First-principles data

According to DFT-HSE06, pyrite-type MgTe₂ (space group Pa-3) has a computed least direct gap of 1.84 eV.